Simulation summary

At the PET-OMAD-S (machine-learned potential) level, Al4PAs3 in Amm2 (at 2 GPa) shows a mean lattice thermal conductivity at 300 K of 41.19 W/(m K) and a mean lattice thermal conductivity at 300 K with a single isotope of each element of 41.19 W/(m K). According to r2SCAN, NaCaCdSb in F-43m has a mean lattice thermal conductivity at 300 K of 0.717 W/(m K) and a mean lattice thermal conductivity at 300 K with a single isotope of each element of 0.720 W/(m K).